polar o-ZrO2 with 25% of the cations replaced by Sn, no applied stress, one SQS realization with cell contents Zr24Sn8O64 by r2SCAN+rVV10 => mass per unit volume 6.305 g cm⁻³, effective polar phonon frequency ω_eff 288 cm⁻¹
La-doped monoclinic Hf0.5Zr0.5O2 (P21/c) with 6.25% of cation sites doped, charge-compensating O vacancies on 1.56% of O sites and uncompensated O vacancies on a further 1.56%, no applied stress, one SQS realization with cell contents Hf15Zr15La2O62 by r2SCAN+rVV10 => mass per unit volume 7.872 g cm⁻³
Ti-doped monoclinic ZrO2 (P21/c) with 9.38% of cation sites substituted, no applied stress, one SQS realization with cell contents Zr29Ti3O64 by r2SCAN+rVV10 => mass per unit volume 5.724 g cm⁻³, effective polar phonon frequency ω_eff 341 cm⁻¹
tetragonal (P42/nmc) ZrO2, clamped to the polar phase's (001) plane at -2% biaxial strain, in its own lowest orientation by r2SCAN+rVV10 => mass per unit volume 6.239 g cm⁻³, effective polar phonon frequency ω_eff 243 cm⁻¹
tetragonal (P42/nmc) phase of Hf0.5Zr0.5O2 doped with Ga on 12.5% of cation sites, with 3.12% of the O sites vacant for charge compensation, no applied stress, one SQS realization with cell contents Hf14Zr14Ga4O62 by r2SCAN+rVV10 (remark: the tetragonal cell is distorted, and is tetragonal only on average) => mass per unit volume 7.964 g cm⁻³, effective polar phonon frequency ω_eff 254 cm⁻¹
wurtzite AlN with Y on 33.3% of the cation sites, (0001) film at -2% biaxial strain, one quasi-random Al32Y16N48 cell by r2SCAN+rVV10 => mass per unit volume 4.164 g cm⁻³, effective IR-active phonon frequency for E ⊥ c 548 cm⁻¹, c-axis effective polar phonon wavenumber 476 cm⁻¹
dual cation-doped m-ZrO2 (P21/c) with Gd on 6.25% and Ga on 6.25% of cation sites and charge-compensating vacancies on 3.12% of O sites, no applied stress, one SQS realization with cell contents Zr28Gd2Ga2O62 by r2SCAN+rVV10 => mass per unit volume 5.900 g cm⁻³, effective polar phonon frequency ω_eff 328 cm⁻¹
Al3Ta (I4/mmm), random vacancies on the Al sublattice, D0_22 phase, defects on 8% of Al sites, or 6.2 per 100 total sites by GGA-PBEsol => mass per unit volume 6.88 g cm⁻³, volume change relative to the perfect crystal with the same number of lattice sites (uncertainty at least 0.5 percentage points) -1.3 %
PbBr2 in solid form, chain structure, space group Pnma, 4 formula units per primitive cell by rev-vdW-DF2 => volumetric mass density 6.643 g cm⁻³, shortest unit-cell edge 4.737 angstrom, length of the second-longest crystallographic axis 8.019 angstrom, longest lattice parameter 9.659 angstrom
non-crystalline Ta4N5, ISPIN = 1 by PBEsol on rescaled r2SCAN cells (remark: not checked against measurements; a learned potential made the glass) => specific mass 12.40 g cm⁻³
Al3Nb (I4/mmm), randomly distributed substitutional Nb on Al sites, D0_22 phase, defects on 16% of Al sites, or 12.0 per 100 total sites by GGA-PBEsol => mass per unit volume 5.24 g cm⁻³, volume change relative to the perfect crystal with the same number of lattice sites (uncertainty at least 0.5 percentage points) 3.8 %
RuAl (Pm-3m), randomly located oxygen interstitial defects (O_i), defect-to-lattice-site ratio 6.1:100 by GGA-PBEsol => mass per unit volume 7.88 g cm⁻³, volume change relative to the perfect crystal with the same number of lattice sites (uncertainty at least 0.5 percentage points) 3.8 %
tetragonal (P42/nmc) Hf0.5Zr0.5O2 with La on 3.12% of the cation sites, Y on 3.12% of the cation sites and compensating vacancies on 1.56% of the O sites, stress-free, one quasi-random Hf15Zr15LaYO63 cell by r2SCAN+rVV10 (remark: the tetragonal cell is distorted, and is tetragonal only on average) => mass per unit volume 8.108 g cm⁻³
Zn-Si co-doped wurtzite GaN with 16.7% Zn and 16.7% Si on the cation sites, no applied stress, one SQS realization with cell contents Ga32Zn8Si8N48 by r2SCAN+rVV10 => mass per unit volume 5.740 g cm⁻³, effective IR-active phonon frequency for E ⊥ c 552 cm⁻¹, c-axis effective polar phonon wavenumber 534 cm⁻¹
tetragonal (P42/nmc) phase of Hf0.5Zr0.5O2 doped with Sr on 3.12% of cation sites, with 1.56% of the O sites vacant for charge compensation, lattice-matched to the polar phase's (111) plane under +3% biaxial strain, own minimum-energy orientation, cation disorder from a single Zr16Hf15SrO63 SQS by r2SCAN+rVV10 (remark: the tetragonal cell is distorted, and is tetragonal only on average) => mass per unit volume 7.881 g cm⁻³, effective polar phonon frequency ω_eff 272 cm⁻¹
solid Zn2(C9H18NO)2(Et)2 (C9H18NO has SMILES CC1(C)CCCC(C)(C)N1[O-]), molecular crystal, space group C2/c, 2 formula units per primitive cell by rev-vdW-DF2 => volumetric mass density 1.343 g cm⁻³, unique-axis length 12.501 angstrom
solid Ta(C2H6NO)2(NMe2)3 (C2H6NO has SMILES CN(C)[O-]), molecular crystal, space group P21/c, Z = 4 in the primitive cell by rev-vdW-DF2 => volumetric mass density 1.708 g cm⁻³, unique-axis length 13.050 angstrom
solid Al2(NEt2)2H4, molecular crystal, space group P21/c, Z = 2 in the primitive cell by rev-vdW-DF2 => volumetric mass density 1.030 g cm⁻³, unique-axis length 12.836 angstrom, lowest optic mode frequency at the Brillouin-zone centre 18 cm⁻¹
Mg-substituted polar orthorhombic Hf0.5Zr0.5O2 with Mg on 6.25% of cation sites and 3.12% of the O sites vacant to compensate it, (111) film, 0% biaxial strain, one Hf15Zr15Mg2O62 SQS by r2SCAN+rVV10 => mass per unit volume 7.893 g cm⁻³, effective polar phonon frequency ω_eff 300 cm⁻¹
non-crystalline Zr41Si11N48, ISPIN = 1 by r²SCAN (remark: not checked against measurements; a learned potential made the glass) => specific mass 5.44 g cm⁻³, density of states at the Fermi level 0.15 states/(eV atom)
PdAl (P213), randomly distributed substitutional Al on Pd sites, c = 6.2/100 per lattice site, or 12% relative to Pd sites only by GGA-PBEsol => mass per unit volume 7.06 g cm⁻³, volume change relative to the perfect crystal with the same number of lattice sites (uncertainty at least 0.5 percentage points) 1.9 %
monoclinic (P21/c) HfO2 where Ta occupies 12.5% of the cation sites and N occupies 6.25% of the anion sites, no applied stress, one SQS realization with cell contents Hf28Ta4O60N4 by r2SCAN+rVV10 => mass per unit volume 10.280 g cm⁻³, effective polar phonon frequency ω_eff 348 cm⁻¹
monoclinic (P21/c) HfO2 with Gd on 6.25% of the cation sites and compensating vacancies on 1.56% of the O sites, clamped to the polar phase's (111) plane at 0% biaxial strain, in its own lowest orientation, one quasi-random Hf30Gd2O63 cell by r2SCAN+rVV10 (remark: the monoclinic phase is strongly distorted) => mass per unit volume 9.839 g cm⁻³, effective polar phonon frequency ω_eff 267 cm⁻¹
tetragonal (P42/nmc) Hf0.5Zr0.5O2 with In on 3.12% of the cation sites and Ta on 3.12% of the cation sites, stress-free, one quasi-random Hf15Zr15InTaO64 cell by r2SCAN+rVV10 => mass per unit volume 8.350 g cm⁻³